Computed values

non-crystalline InGaZnO4, H atom (neighbours Zn at 1.74 Å (which has 4 O), In at 2.12 Å (4 O); nearest O at 2.25 and 2.40 Å; H at 2.13 Å) with the most spin in its sphere at an O vacancy holding two H (charge +1; as two H on metals; the missing O was bonded to 2 In, 1 Ga and 1 Zn; nearest metals In at 2.1 Å, Zn at 2.2 Å, Ga at 2.3 Å, In at 2.7 Å and Zn at 3.1 Å)
functional: LAK on r2SCAN geometries
remark: a learned potential made the glass; the structure isn't a minimum in HSE06; this form is never the stable one in HSE06
integrated s spin density within the atom's PAW sphere: 0.222 electrons